DFT results

According to PET-OMAD-S (machine-learned potential), K5NaSb2 in P3m1 has a highest phonon frequency at q = 0 for the cell used in the calculation of 148.8 1/cm and an enthalpy of mixing ΔH_mix from the P63/mmc end members Na3Sb and K3Sb of 18.62 meV atom⁻¹.